Simulation summary

According to PET-MAD, a (110) slab of NiFe3Mo6N2 [P21, no. 4] has an E_ads(NH3, molecular) (MLIP energies and geometries) of -1.34 eV.